Simulation summary

| Formula | Symmetry | Method | Average DOS within approximately ±0.2 eV of the Fermi level [states/eV per atom] |
|---|---|---|---|
| Ge$_2$BiGaS$_5$ | P3m1 | revTPSS | 0.212 |